Calculated properties

We ran optPBE-vdW on Cu at the Mg position (CuMg) (12-fold site) in anticotunnite Mg₂Si (substitution level 1/16) and found that its density of states within about 0.4 eV of the Fermi level is 0.252 states/eV per atom.
When Ba3Mg3In2Ga [P-62m] is calculated with mBEEF, the density of states within about 0.4 eV of the Fermi level is 0.853 states/eV per atom.
We ran DFT-HSE06 on Mn substituting for Ta in Ta2GaC MAX phase [P63/mmc] (1 in 16) and found that its density of states within about 0.4 eV of the Fermi level is 0.273 states/eV per atom, its spin polarisation near the Fermi level is -0.86 %, its net spin moment of the cell is 4.042 μB and its largest spin moment on one atom is 3.874 μB.
When a neutral vacant Hf site (VHf) in NbHf₂C₃ [No. 139] (30-atom supercell) is calculated with mBEEF, the density of states within about 0.4 eV of the Fermi level is 0.224 states/eV per atom.